Calculated properties

| Crystal | System | Functional | Remark | Activation energy of diffusion [eV] |
|---|---|---|---|---|
| additional Br atom in a-Ta36Si14N50 | in one cell, at the highest saddle of the easiest endless path, with nearby atoms Si 2.23, Si 2.27, Ta 2.72, Ta 2.88, Ta 3.35, Ta 3.38, Ta 3.40 Å away, without zero-point energy | PBEsol on rescaled r2SCAN geometries | not checked against measurements; a most stable site has a host atom moved to another place, and a lower one may have been missed; one hop may have a higher saddle; an unconverged hop may be higher; for H in metallic glasses such barriers are mostly above the measured ones; a learned potential made the glass | 4.11 |
| additional Br atom in a-Ti37Al27C36 | in one cell, at the highest saddle of the easiest endless path, with nearby atoms Al 2.35, Ti 2.44, Al 2.60, Ti 2.64, Al 2.69 Å away, without zero-point energy | RPBE on rescaled r2SCAN geometries | not checked against measurements; a most stable site has a host atom moved to another place, and a lower one may have been missed; for H in metallic glasses such barriers are mostly above the measured ones; a learned potential made the glass | 3.84 |
| additional S atom in a-WN | mean of the supercells, without zero-point correction | r²SCAN | not checked against measurements; an unconverged hop may be higher; the glass itself settled at a site, which makes this unsure; a most stable site has a host atom moved to another place, and a lower one may have been missed; for H in metallic glasses such barriers are mostly above the measured ones; a learned potential made the glass | 4.92 |